Compound, Case, Method, Remark, Result
quartz-type GeO2, In on the Ge site, r2SCAN meta-GGA, -, "d_min(In–O), q = +3 1.97 Å; Δr(In) from the lattice site, q = +3 2.05 Å; d_min(In–O), q = 0 1.98 Å; Δr(In) from the lattice site, q = 0 0.47 Å; d_min(In–O), q = -1 2.02 Å; Δr(In) from the lattice site, q = -1 0.17 Å"
"aqueous conversion of [Zn(C3H6NO2)(H2O)4]⁺ (octahedral, singlet, ligand bound by 1 amine N and 1 carboxyl O) to [Zn(C3H6NO2)(H2O)3]⁺ (trigonal bipyramidal, singlet, ligand bound by 1 amine N and 1 carboxyl O)", "balanced by liquid water; ligand, in any protonation state: β-alaninate", PBE0-D3(BJ)/SMD//B3LYP-D4 with no outer waters, not checked against measurements, standard Gibbs energy change at 25 °C 3.4 kJ mol⁻¹
"m-HfO2(-111), initially bare, θ(HCl) = 5.3 nm⁻²", 1.31 nm² cell, r2SCAN+rVV10, "a rebuilt layer, which a real surface needn't reach", Bader charge state (average net charge) of newly added H attached to 1 O 0.63 e; mean H-O bond distance for added H coordinated to 1 O 0.979 Å
amorphous phase of In-Ga-Zn-O with 1:3:6 cation stoichiometry, "O atom (bonded to 2 Ga and 1 Zn; 3.59 Å from the defect) at interstitial H (charge -1; as a hydroxyl; nearest metals Zn at 2.5 Å, Ga at 2.5 Å, In at 2.6 Å, Zn at 2.6 Å and Zn at 2.9 Å)", r2SCAN meta-GGA, "such values missed their lab check; a learned potential made the glass; metals trap two of the electrons, and in HSE06 such forms are almost never as stable as charge +1; includes a lasting rearrangement of the glass", NQCC C_Q for ¹⁷O 5.25 MHz; quadrupolar asymmetry parameter η_Q 0.79